rev-vdW-DF2 run on monoclinic ordered Hf0.4Zr0.6S0.2Se1.8 (space group Cm, no. 8) finished: energy of mixing from Hf5SSe9 and Zr5SSe9 in the Cm structure = -0.074 meV/atom
LDA run on monoclinic ordered Hf0.8Zr0.2S0.2Se1.8 (space group Cm, no. 8) (remark: doubtful: it includes the strain energy of another functional's geometry) finished: energy of mixing from Hf5SSe9 and Zr5SSe9 in the Cm structure = 1.332 meV/atom